B3LYP+D3(BJ) run on C₂SiTi (Cm, #8) finished: computed band gap = 2.15 eV
r2SCAN run on ordered GaSe₀.₅S₀.₅, two-dimensional crystal (remark: doubtful) finished: hole mass (harmonic mean over directions) = 3.726 m_e